r2SCAN+rVV10 run on orthorhombic ZrSn2Se4 (Pbam) finished: magnetization M = 0.00 μ_B/atom
r2SCAN meta-GGA run on monoclinic Y4AlO6(AsO4) (Cc) finished: magnetization M = 0.00 μ_B/atom
r2SCAN+rVV10 run on tetragonal KScPt3 (P4mm) finished: V/N = 24.8 Å3/atom
r2SCAN meta-GGA run on hexagonal La3Ge5 (P-62m) finished: B_0 = 68 GPa
derived from a search for surface states (r2SCAN) run on cubic stannic sulfate (Sn(SO4)2) (Pa-3) finished: surface-to-bulk band gap ratio (semilocal DFT) = 49 %
r2SCAN meta-GGA run on cubic BaPtSi(100) surface (P213) finished: work function Φ = 2.89 eV
r2SCAN meta-GGA run on cubic PtSbP(100) surface (P213) finished: valence band maximum below the vacuum level = 5.05 eV
GGA-PBEsol run on Ag2Ge13O24 (P21/c) finished: area-weighted mean surface energy from the Wulff construction = 0.53 J/m², Wulff area fraction of the main facet family = 66 %, flatness of the equilibrium crystal shape = 3.28, Wulff shape elongation = 1.23, equilibrium crystal shape (ECS) sphericity Ψ = 0.67, 5 nm particle formation energy = -1.519 eV/atom
r2SCAN+rVV10 run on orthorhombic Yb3SiO (Pnma) finished: rigidity modulus = 42 GPa, Young's modulus = 107 GPa
r2SCAN meta-GGA run on hexagonal Ca7Pt3 (P63mc) finished: ρ_calc = 5.03 g cm⁻³, energy above the lowest-energy combination of other phases = 37 meV/atom, cohesion energy = 3.90 eV/atom, density of states at the Fermi energy = 0.50 per eV per atom
a hydrogen-like model (on r2SCAN's band mass) run on monoclinic Cu2SiTe3 (Cc), interstitial hydrogen (H(i)) (remark: a hydrogen-like estimate) finished: E_A − E_VBM of the defect (HSE06) = 0.03 eV, deepest defect level from the nearest band edge (HSE06) = 0.03 eV
r2SCAN meta-GGA run on VAl4 (P21/m), no spin finished: V/N = 15.4 Å3/atom